| formula | symmetry | case | method | remark | result |
|---|---|---|---|---|---|
| AuCrS2 | R-3m | +1% biaxial strain in the (10-10) plane | WC | - | max. atomic spin moment m_s 2.871 Bohr magnetons |
| Ca1 Cd1 O2 | Pnma | - | DFT-PBEsol | - | lowest zone-centre optic mode frequency (negative when imaginary) -29.75 cm^-1 |
| Ni2NbPO7 | Cm | - | hybrid DFT (HSE06) | not the ground state; without LO-TO splitting | highest-frequency Γ mode without LO–TO splitting 1102 cm^-1 |
| Mg3 Y2 Zr1 | P4/mmm | - | DFT-PBEsol | without LO-TO splitting | highest-frequency Γ mode without LO–TO splitting 246 cm^-1 |
| B2 C1 Lu1 Ni2 | I4/mmm | uniaxial [001] strain of +1.5%, laterally clamped | DFT (LDA) | - | density of states within about 0.2 eV of the Fermi energy 0.502 states/eV per atom; strain-induced change in total energy 2.137 meV/atom; applied uniaxial stress (σ > 0 for tension) 5.272 GPa |
| TaNi6Si4 | P-6m2 | - | DFT-PBEsol | - | formation energy per atom -0.6 eV per atom |
| Mg2 Ni2 Y1 | I4/mmm | - | PET-OMat-S (machine-learned potential) | - | shear modulus (VRH average) 23.05 GPa; aggregate Young's modulus Y (VRH) 62.39 GPa; C11 86.81 GPa; C12 64.18 GPa; C13 55.98 GPa; C33 116.2 GPa |
| B1 Rh3 Zr1 | Pm-3m | - | MACE-MPA-0 (machine-learned potential) | - | atomic volume 14 A^3/atom |
| Ag1 Rh2 Sn1 | Fm-3m | - | DFT (LDA) | - | formation energy per atom -0.3 eV per atom |
| CuPt-ordered GaAlAs2 | R3m | - | PET-OMAD-S (machine-learned potential) | - | atomic volume 23 A^3/atom |
| As1 B3 N2 | I-4m2 | - | GFN1-xTB (tight binding) | - | atomic volume 8 A^3/atom |
| As2 Ga3 In1 P1 Sb1 | Pm | - | hybrid DFT (HSE06) | - | calculated E_g^dir 0.208 eV |